DFT results

## In2GaAl3As6 in Cm, +2% biaxial strain in the (010) plane, other dimensions held
GGA-PBE results
energy relative to the unstrained cell: 8.663 meV/atom
mean in-plane stress, positive in tension: 2.650 GPa

## layered alpha-lithium aluminum oxide, -0.75% equibiaxial strain in (0001)
MACE-MPA-0 (machine-learned potential) results
energy relative to the unstrained cell: 1.540 meV/atom
mean in-plane stress, positive in tension: -4.013 GPa

## orthorhombic lanthanum scandate, +3% uniaxial strain parallel to [100]
r²SCAN results
energy relative to the unstrained cell: 7.024 meV/atom
uniaxial stress, positive in tension: 5.637 GPa

## hexagonal caesium cadmium bromide in P6_3/mmc, +1% [0001] uniaxial strain, lateral dimensions fixed
PET-OMAD-S (machine-learned potential) results
energy relative to the unstrained cell: 0.303 meV/atom
uniaxial stress, positive in tension: 0.293 GPa

## monoclinic MgZn3O4 in Cm, +1% uniaxial strain parallel to [001]
rigid-ion Morse (force field) results
energy relative to the unstrained cell: 0.358 meV/atom
uniaxial stress, positive in tension: 0.985 GPa

## trigonal CdHgBe2S4 in P3m1, +0.75% uniaxial strain parallel to [0001]
GGA-PBEsol results
energy relative to the unstrained cell: 0.449 meV/atom
uniaxial stress, positive in tension: 1.005 GPa

## orthorhombic AgNa4Cl5 in Immm, -3% equibiaxial strain in (001)
CHGNet 0.3.0 (machine-learned potential) results
energy relative to the unstrained cell: 3.679 meV/atom
mean in-plane stress, positive in tension: -0.907 GPa

## AlH3 in R-3c, -0.75% biaxial strain in the (10-10) plane
GGA-PBEsol results
energy relative to the unstrained cell: 0.470 meV/atom
mean in-plane stress, positive in tension: -0.933 GPa

## monoclinic Sn2GeSi5 in Pm, +3% equibiaxial strain in (100)
GGA-PBEsol results
energy relative to the unstrained cell: 19.43 meV/atom
mean in-plane stress, positive in tension: 4.072 GPa

## trigonal Zn3S2Te in P3m1, -1% equibiaxial strain in (0001)
LDA results
energy relative to the unstrained cell: 2.135 meV/atom
mean in-plane stress, positive in tension: -1.462 GPa

## monoclinic GaAlSe3 in C2/m, -1% equibiaxial strain in (001)
GGA-PBE results
energy relative to the unstrained cell: 2.136 meV/atom
mean in-plane stress, positive in tension: -1.309 GPa

## orthorhombic tridymite (silicon dioxide) in C222_1, +1.5% uniaxial strain parallel to [010]
GGA-PBE results
energy relative to the unstrained cell: 0.849 meV/atom
uniaxial stress, positive in tension: 1.124 GPa